amorphous InGaZnO4, O atom (bonded to 2 Ga and 1 Zn at 1.82 to 1.92 Å), defect-free, quenched sample 8 / r²SCAN (remark: such values missed their lab check; a learned potential made the glass) / ¹⁷O quadrupole coupling constant (C_Q): 4.86 MHz / quadrupolar asymmetry: 0.17
amorphous multicomponent oxide with In, Ga and Zn cations in a mole ratio of 1:3:6, O atom (bonded to 1 In, 1 Ga and 1 Zn; 3.16 Å from the defect) at an O vacancy (charge 0; the missing O was bonded to 4 Zn; nearest metals Zn at 1.6 Å, Zn at 1.7 Å, Zn at 1.8 Å, Zn at 1.9 Å and Zn at 2.7 Å) / r²SCAN (remark: such values missed their lab check; a learned potential made the glass) / ¹⁷O quadrupole coupling constant (C_Q): 3.88 MHz / quadrupolar asymmetry: 0.89
amorphous multicomponent oxide with In, Ga and Zn cations in a mole ratio of 1:2:1, O atom (bonded to 2 Ga and 1 Zn; 3.19 Å from the defect) at interstitial H (charge -1; as a hydroxyl; nearest metals Ga at 2.5 Å, Ga at 2.6 Å, Zn at 2.6 Å, In at 2.8 Å and Ga at 2.8 Å) / r²SCAN (remark: such values missed their lab check; a learned potential made the glass; it may ionize in a larger cell; metals trap two of the electrons, and in HSE06 such forms are almost never as stable as charge +1) / ¹⁷O quadrupole coupling constant (C_Q): 4.79 MHz / quadrupolar asymmetry: 0.38
amorphous oxide of In and Zn in the atomic ratio 1:1, O atom (bonded to 3 In and 1 Zn; 3.78 Å from the defect) at interstitial H (charge -1; as H on metal; nearest metals In at 1.8 Å, In at 2.0 Å, In at 2.9 Å, In at 2.9 Å and In at 3.0 Å) / HSE06 on r²SCAN geometries (remark: such values missed their lab check; a learned potential made the glass; usually not the lowest form at this charge) / ¹⁷O quadrupole coupling constant (C_Q): 2.46 MHz
amorphous multicomponent oxide with In, Ga and Zn cations in a mole ratio of 1:1:4, O atom (bonded to 1 In and 3 Zn; 2.93 Å from the defect) at an O vacancy holding one H (charge +1; as H on metal; the missing O was bonded to 1 In, 1 Ga and 1 Zn; nearest metals In at 1.8 Å, Zn at 2.5 Å, Ga at 2.6 Å, In at 3.2 Å and Zn at 3.4 Å) / r²SCAN (remark: such values missed their lab check; a learned potential made the glass; the sign means little, as η is near 1) / ¹⁷O quadrupole coupling constant (C_Q): 2.51 MHz / quadrupolar asymmetry: 0.91
amorphous oxide of Ga and Zn in the atomic ratio 1:2, O atom (bonded to 1 Ga and 2 Zn; 3.87 Å from the defect) at interstitial H (charge -1; as a hydroxyl; nearest metals Zn at 2.3 Å, Zn at 2.4 Å, Ga at 2.6 Å, Ga at 2.6 Å and Ga at 2.9 Å) / r²SCAN (remark: such values missed their lab check; a learned potential made the glass; metals trap two of the electrons, and in HSE06 such forms are almost never as stable as charge +1) / ¹⁷O quadrupole coupling constant (C_Q): 5.27 MHz / quadrupolar asymmetry: 0.15
amorphous multicomponent oxide with In, Ga and Zn cations in a mole ratio of 1:3:2, O atom (bonded to 1 In, 2 Ga and 1 Zn; 2.65 Å from the defect) at an O vacancy holding two H (charge +2; as one H on metal and a hydroxyl; the missing O was bonded to 2 In, 1 Ga and 1 Zn; nearest metals Ga at 1.7 Å, In at 2.2 Å, Zn at 2.6 Å, In at 2.7 Å and Ga at 3.7 Å) / LAK on r²SCAN geometries (remark: such values missed their lab check; a learned potential made the glass) / ¹⁷O quadrupole coupling constant (C_Q): -1.46 MHz
amorphous oxide of In and Ga in the atomic ratio 2:1, O atom (bonded to 3 In and 1 Ga; 2.56 Å from the defect) at an O vacancy (charge 0; the missing O was bonded to 4 In; nearest metals In at 1.9 Å, In at 2.1 Å, In at 2.2 Å, In at 2.6 Å and In at 3.6 Å) / LAK on r²SCAN geometries (remark: such values missed their lab check; a learned potential made the glass; it may ionize in a larger cell) / ¹⁷O quadrupole coupling constant (C_Q): 2.18 MHz
amorphous In-Ga-Zn oxide (In:Ga:Zn = 3:1:2), O atom (bonded to 1 Ga and 2 Zn; 3.00 Å from the defect) at an O vacancy holding one H (charge -1; as H on metal; the missing O was bonded to 2 In and 2 Zn; nearest metals In at 1.3 Å, In at 1.7 Å, In at 2.8 Å, Zn at 3.8 Å and Ga at 3.8 Å) / HSE06 on r²SCAN geometries (remark: such values missed their lab check; a learned potential made the glass; metals trap two of the electrons, and in HSE06 such forms are almost never as stable as charge +1; the sign means little, as η is near 1) / ¹⁷O quadrupole coupling constant (C_Q): 4.82 MHz
amorphous multicomponent oxide with In, Ga and Zn cations in a mole ratio of 2:1:1, O atom (bonded to 3 In and 1 Zn at 2.12 to 2.37 Å), defect-free, quenched sample 5 / r²SCAN with semicore states (remark: such values missed their lab check; a learned potential made the glass) / ¹⁷O quadrupole coupling constant (C_Q): -3.13 MHz
amorphous multicomponent oxide with In, Ga and Zn cations in a mole ratio of 4:1:1, O atom (bonded to 4 In at 2.11 to 2.40 Å), defect-free, quenched sample 3 / LAK on r²SCAN geometries (remark: such values missed their lab check; a learned potential made the glass) / ¹⁷O quadrupole coupling constant (C_Q): 2.72 MHz
amorphous oxide of In and Ga in the atomic ratio 3:1, O atom (of a hydroxyl; neighbours In at 2.12 Å (which has 5 O), In at 2.28 Å (6 O), In at 2.30 Å (6 O); H at 0.987 Å; 0.99 Å from the defect) at interstitial H (charge +1; as a hydroxyl; nearest metals In at 2.4 Å, Ga at 2.7 Å, In at 2.7 Å, In at 2.8 Å and In at 2.9 Å) / HSE06 on r²SCAN geometries (remark: such values missed their lab check; a learned potential made the glass) / ¹⁷O quadrupole coupling constant (C_Q): -4.33 MHz / quadrupolar asymmetry: 0.29
amorphous In2O3, O atom (bonded to 3 In; 2.58 Å from the defect) at interstitial H (charge -1; as H on metal; nearest metals In at 2.0 Å, In at 2.0 Å, In at 2.6 Å, In at 2.8 Å and In at 3.4 Å) / HSE06 on r²SCAN geometries (remark: such values missed their lab check; a learned potential made the glass; usually not the lowest form at this charge) / ¹⁷O quadrupole coupling constant (C_Q): 5.21 MHz
amorphous Ga-Zn oxide (Ga:Zn = 5:1), O atom (bonded to 4 Ga; 3.92 Å from the defect) at interstitial H (charge -1; as H on metal; nearest metals Ga at 1.7 Å, Ga at 2.0 Å, Ga at 2.5 Å, Zn at 2.9 Å and Ga at 3.1 Å) / r²SCAN (remark: such values missed their lab check; a learned potential made the glass; usually not the lowest form at this charge) / ¹⁷O quadrupole coupling constant (C_Q): 3.44 MHz / quadrupolar asymmetry: 0.38
amorphous oxide of In and Zn in the atomic ratio 1:5, O atom (bonded to 4 Zn; 3.41 Å from the defect) at interstitial H (charge -1; as H on metal; nearest metals Zn at 1.6 Å, Zn at 1.9 Å, Zn at 2.4 Å, Zn at 2.4 Å and Zn at 2.9 Å) / r²SCAN (remark: such values missed their lab check; a learned potential made the glass; usually not the lowest form at this charge) / ¹⁷O quadrupole coupling constant (C_Q): 2.27 MHz / quadrupolar asymmetry: 0.76
amorphous In-Ga-Zn oxide (In:Ga:Zn = 2:2:1), O atom (bonded to 5 In at 2.18 to 2.44 Å), defect-free, quenched sample 2 / HSE06 on r²SCAN geometries (remark: such values missed their lab check; a learned potential made the glass) / ¹⁷O quadrupole coupling constant (C_Q): 2.38 MHz
amorphous multicomponent oxide with In, Ga and Zn cations in a mole ratio of 4:2:3, O atom (bonded to 3 In and 1 Zn at 2.06 to 2.20 Å), defect-free, quenched sample 1 / LAK on r²SCAN geometries (remark: such values missed their lab check; a learned potential made the glass) / ¹⁷O quadrupole coupling constant (C_Q): 1.78 MHz
amorphous In-Ga-Zn oxide (In:Ga:Zn = 5:1:6), O atom (bonded to 2 Ga and 1 Zn at 1.83 to 1.95 Å), defect-free, quenched sample 2 / r²SCAN with semicore states (remark: such values missed their lab check; a learned potential made the glass) / ¹⁷O quadrupole coupling constant (C_Q): 4.91 MHz